DFT results

compound  space group  case  method  avg. NN distance at the Sb site (3 neighbors) [Å]
SbP₅  Cm, No. 8  -  r²SCAN+D3(BJ)  2.545
AlB₃N₃Sb  Cm, No. 8  -  r²SCAN  2.669
PtPdSr₂Sb₂  Pc, No. 7  -  r²SCAN  2.625
HgSbP  R3m  on the lattice of HgAsP  GGA-PBEsol  2.525